PBEsol+DMFT run on tetragonal BaPbTiNbO6 (#139) finished: largest paramagnetic-state d-shell local moment at long times = 0.164 μB, instantaneous d-shell moment (maximum over sites) = 1.454 μB, quasiparticle mass enhancement 1/Z = 1.231
HSE06 run on rhombohedral AgBiTe2 (#166), started as P-3m1 (remark: doubtful: it includes the strain energy of another functional's geometry) finished: relative total energy (R3m phase taken as zero) = -125.9 meV per atom
MS1 run on NbSn2PtS8 (P2/m) finished: DOS near E_F (about ±0.4 eV) = 0.269 states/eV per atom
PBEsol run on rhombohedral Hf2Ti3Fe (#166) finished: E_form = -0.14 eV atom⁻¹
r2SCAN+D3(BJ)-ATM+SOC run on rhombohedral YPd4Cu2Si (#166), +1.5% biaxial strain in the (0001) plane, other dimensions held finished: DOS near E_F (about ±0.2 eV) = 0.447 states/eV per atom, total energy per atom referenced to zero strain = 7.076 meV per atom, ⟨σ_∥⟩ (tension positive) = 4.845 GPa
HSE06 run on cubic HfTa (#221), -2.25% biaxial strain in the (001) plane finished: lowest ω_opt(Γ) (< 0 if imaginary) = 127.7 1/cm
vdW-DF-cx run on ScIn3AlN5 (Imm2), +1% biaxial strain in the (001) plane finished: theoretical E_gap = 0.57 eV
r2SCAN run on tetragonal BaSrO2 (#123) finished: elastic stiffness constant C33 = 152.0 GPa, elastic stiffness constant C44 = 42.46 GPa, Poisson's ratio (Hill) = 0.267, polycrystalline longitudinal sound velocity = 5.108 km s⁻¹, S-wave velocity of the polycrystalline material = 2.878 km s⁻¹, θ_D from elastic constants = 355.0 K